formula	space group	case	theory	mean surface excess energy per unit area [J/m^2]	average isotropic surface stress (positive = tensile) [N/m]
Sc4InN3	P63/mmc	(10-11) surface, ending in Sc over N (out of ScN), In, Sc, Sc, Sc, N, N, ScN, Sc, In, N and Sc and, on the other side, ending in In over Sc, Sc, N, ScN, In, N, Sc, Sc, Sc (out of ScN), Sc, N, N, N and ScN	DFT-r2SCAN	1.58	2.7
HfTiAs2	P63mc	(10-11) surface, ending in As over Hf and As and, on the other side, ending in Hf over As	DFT-r2SCAN	1.39	0.9